formula & space group & system & theory & remark & result \\
\hline
orthorhombic AgCu$_2$Sn & Pmn2$_1$ & +1% (001) biaxial strain, out-of-plane dimension fixed & PBEsol & - & DOS within ~0.2 eV of E$_F$ 0.290 states/eV per atom; average of the two in-plane principal stresses (tension taken as positive) 2.438 GPa \\
trigonal NbWS$_3$Se & P3m1 & biaxial ε$_∥$ = -1%, (0001) plane & optB88-vdW & - & DOS within ~0.2 eV of E$_F$ 0.458 states/eV per atom \\
rhombohedral Ag & R$\bar{3}$m & pressure: 4 GPa & MS2 & - & DOS within ~0.2 eV of E$_F$ 0.275 states/eV per atom; Fermi velocity averaged over the Fermi surface 12.99 10⁵ m/s \\
Au1 I1 Te2 & Pmma & shear strain of +3% between the [010] and [100] directions & PBEsol & doubtful & DOS within ~0.2 eV of E$_F$ 0.117 states/eV per atom \\